formula & case & theory & remark & result \\
\hline
bare Al(111) & surface Al atom (bonded to 9 Al, and to I of the adsorbate; 0.2 Å above the adsorbate-free surface's top heavy atom; one of 2 alike) beside intact adsorbed SiH2I2, coverage 0.91 per nm² & RPBE ΔSCF on r2SCAN+rVV10 geometries & its lab check passed, but had no case like this & Al 2p3/2 core-level binding energy (CLBE, Fermi-level reference, aligned to one measured peak) 72.94 eV; Al 2p3/2 binding energy shift relative to the substrate peak 0.30 eV \\
clean AlN(10-10) surface & surface Al atom (bonded to 4 N, and to Ga of the adsorbate; 1.0 Å below the adsorbate-free surface's top heavy atom) beside reacted GaEt3 (split into C4H10Ga (on Al and N) and C2H5 (on Al)), coverage 1.08 per nm² & r2SCAN ΔSCF on r2SCAN+rVV10 geometries & its lab check passed, but had no case like this; its calibration, in a metal, may not carry over; other products may be lower & Al 2p3/2 BE (vs. E_vac of the adsorbate-free surface, one-point calibration to experiment) 77.76 eV \\